Calculated properties

V_Si in the near-interface region of an amorphous SiO₂/amorphous InGaZnO₄ heterostructure, 1.8 Å into the amorphous SiO2 from interface 1 by TASK (remark: one site in one model; includes a wider rearrangement of the stack; an unsure charge correction; the same calculation in HSE06 missed its lab check) → thermodynamic transition level ε(0/-2) relative to the valence band maximum of amorphous InGaZnO₄ 1.01 eV, thermodynamic transition level ε(-2/-4) relative to the valence band maximum of amorphous InGaZnO₄ 1.16 eV